IrPdGe in P4/nmm, neutral V_Ir, 24-site supercell
functional: DFT (PBE)
remark: doubtful: the average over energy may be far from the value at the Fermi level itself, and can even change the other way
density of electronic states g(E) within roughly 0.4 eV on either side of the Fermi level: 0.612 states/eV per atom

Ca2CuAl7 in Cmm2
functional: r2SCAN meta-GGA
density of electronic states g(E) within roughly 0.4 eV on either side of the Fermi level: 0.235 states/eV per atom

ordered Si0.5Ge0.25Sn0.25 in P3m1
functional: DFT (PBEsol)
density of electronic states g(E) within roughly 0.4 eV on either side of the Fermi level: 0.077 states/eV per atom

TiSi (titanium monosilicide) in Cmmm, Hf_Ti, 6.25% Hf substitution
functional: DFT (PBEsol)
density of electronic states g(E) within roughly 0.4 eV on either side of the Fermi level: 0.590 states/eV per atom

LaFeSi in P4/nmm
functional: DFT (PBEsol)
density of electronic states g(E) within roughly 0.4 eV on either side of the Fermi level: 0.827 states/eV per atom

YTi2Ga4 in I4/mmm
functional: WC
density of electronic states g(E) within roughly 0.4 eV on either side of the Fermi level: 0.804 states/eV per atom

Ru2Pt in Immm, Pd_Ru, 1 out of 18
functional: WC
density of electronic states g(E) within roughly 0.4 eV on either side of the Fermi level: 0.984 states/eV per atom

Hf2ZrTi5N4 in Amm2
functional: DFT (PBE)
density of electronic states g(E) within roughly 0.4 eV on either side of the Fermi level: 0.504 states/eV per atom

CoSn2 in I4/mcm, neutral Sn vacancy, 24-atom cell
functional: DFT (PBEsol)
density of electronic states g(E) within roughly 0.4 eV on either side of the Fermi level: 0.671 states/eV per atom

HfNbN2 in P-3m1
functional: SCAN
density of electronic states g(E) within roughly 0.4 eV on either side of the Fermi level: 0.241 states/eV per atom

HfZr2N3 in P-3m1, Cl_N (next to 3 Hf and 3 Zr), 1 out of 12
functional: DFT (PBE)
density of electronic states g(E) within roughly 0.4 eV on either side of the Fermi level: 0.326 states/eV per atom

TaMoSe4, 2D form
functional: r2SCAN meta-GGA
remark: doubtful
density of electronic states g(E) within roughly 0.4 eV on either side of the Fermi level: 0.478 states/eV per atom